Crystal; Symmetry; System; experiment; Method; Calculated bandgap energy [eV]
RhAs; P63/mmc, hexagonal; same cell size and shape as RhSb; unstrained RhAs (B31, Pnma): band gap 0 eV (a metal, no gap); HISS; 0.0